Computed values

formula  symmetry  theory  remark  enthalpy of mixing ΔH_mix from the C2/m end members Ba4Mg2P3Cl3 and Sr4Mg2P3Cl3 [meV per atom]
Ba2Sr2Mg2P3Cl3  No. 8  DFT-PBEsol  doubtful: the cell and its end members may not have kept one structure  2.154